According to r²SCAN+rVV10, the (40-1) facet of titanium telluride (Ti3Te4) (C2/m, #12) (terminated by half a layer of TiTe2, with Ti beneath) has an azimuthally averaged tensile surface stress of 0.2 N/m.